First-principles data

PBEsol gives V_Pt^0 (next to 10 Pt) in Pt8Ag in I4/mmm (27-atom cell, Pt-rich growth conditions) an energy of formation of 1.56 eV.

SevenNet-l3i5 (machine-learned potential) gives Li_i^0 in Be3CdZn3S7 in R3m (42-atom supercell, elemental reference states) an energy of formation of -1.26 eV.

r2SCAN predicts that V_Ni^0 (4-fold site) in La2Ni3IrGe4 in P4mm (30-atom supercell, elemental reference states) has an energy of formation of 0.78 eV.

PBEsol gives a neutral Ga vacancy (12-fold site) in Zr3IrGa5 in P31m (27-atom cell, from the pure elements) an energy of formation of 2.00 eV.

MS-PBEl gives a neutral Cu-on-At antisite in Sr2CuO2At in R-3m (42-atom cell, from the pure elements) (remark: doubtful: it includes the strain energy of another functional's geometry) an energy of formation of 3.87 eV.

r2SCAN predicts that N_i^0 in Sc3Ag4Ge2 in P31m (27-atom supercell, elemental reference states) has an energy of formation of -0.46 eV.

OFR2 gives H_i^0 in Ag4CuIn in Cm (36-atom supercell, elemental reference states) (remark: doubtful: it includes the strain energy of another functional's geometry) an energy of formation of 0.29 eV.

PET-OMat-S (machine-learned potential) gives Al_Rh^0 in RuRhCoAl in P3m1 (36-atom supercell, elemental reference states) an energy of formation of -0.54 eV.

TM gives V_Mg^0 (14-fold site) in CaMg8Al4 in C2/m (26-atom supercell, elemental reference states) (remark: doubtful: it includes the strain energy of another functional's geometry) an energy of formation of 1.25 eV.

r2SCAN gives Sb_Se^0 in Sc6Sb3AsSe2 in C2/m (36-atom supercell, elemental reference states) an energy of formation of 1.51 eV.

r2SCAN+D4 predicts that a neutral H interstitial in RaSr2F6 in I4/mmm (36-atom cell, from the pure elements) has an energy of formation of 2.23 eV.

SCAN+rVV10 predicts that V_Y^0 (13-fold site) in Y8Ru in P-62m (27-atom cell, Y-rich growth conditions) (remark: doubtful: it includes the strain energy of another functional's geometry) has an energy of formation of 1.90 eV.

MACE-MPA-0+D3(BJ) (machine-learned potential) gives V_Bi^0 (site 1 of 2) in LaBi2AlO6 in R3 (30-atom supercell, elemental reference states) an energy of formation of 4.39 eV.

r2SCAN+SOC gives a neutral N-on-As antisite in Ti3CAsN in P-3m1 (48-atom cell, from the pure elements) (remark: doubtful: it includes the strain energy of another functional's geometry) an energy of formation of 0.32 eV.

PBEsol predicts that V_La^0 (next to 1 La, 12 Pt and 3 Zn) in La3Pt8Zn in Cm (36-atom supercell, elemental reference states) has an energy of formation of 2.74 eV.

HSE06 predicts that V_Ge^0 in CrNiGe in Cmcm (24-atom supercell, elemental reference states) (remark: doubtful: it includes the strain energy of another functional's geometry) has an energy of formation of 1.31 eV.

MACE-MPA-0 (machine-learned potential) gives a neutral P-on-B antisite (next to 2 N) in B4N3P in Amm2 (64-atom cell, from the pure elements) an energy of formation of 3.37 eV.

r2SCAN gives Ge_Se^0 (site 1 of 4) in KLaGeSe4 in P2_1 (28-atom supercell, elemental reference states) an energy of formation of 3.27 eV.

HSE06 predicts that V_In^0 in AgZnIn in P3m1 (27-atom supercell, elemental reference states) (remark: doubtful: it includes the strain energy of another functional's geometry) has an energy of formation of 0.35 eV.

HSE06 predicts that P_i^0 in InGa3Al2P6 in C2 (36-atom supercell, elemental reference states) (remark: doubtful: it includes the strain energy of another functional's geometry) has an energy of formation of 3.32 eV.

PBEsol gives V_Fe^0 in BaFe2C2 in I4/mmm (25-atom supercell, elemental reference states) an energy of formation of 2.58 eV.

HSE06 gives V_Se^0 (site 1 of 2) in Zn4SSe3 in I-42m (32-atom supercell, elemental reference states) (remark: doubtful: it includes the strain energy of another functional's geometry) an energy of formation of 3.73 eV.

r2SCAN+D3(BJ)-ATM predicts that a neutral Cd vacancy (site 3 of 6) in Cd2SeTe in Pmm2 (24-atom cell, from the pure elements) (remark: doubtful: the cell, or its vacuum, may be too small for this result) has an energy of formation of 2.76 eV.

r2SCAN gives Ru_Ga^0 in ZrRuPdGa in I-4m2 (32-atom supercell, elemental reference states) an energy of formation of 1.81 eV.